DFT results

formula; space group; method; result
LiAuO2; I4122; hybrid DFT (HSE06); calculated VBM–CBM gap 3.2 eV
ZnInAlSe4; I-4, #82; r2SCAN+rVV10; "stiffness matrix element C11 63.4 GPa; stiffness matrix element C12 38.6 GPa; stiffness matrix element C13 32.1 GPa; stiffness matrix element C33 62.1 GPa; stiffness matrix element C44 32.4 GPa; stiffness matrix element C66 39.2 GPa"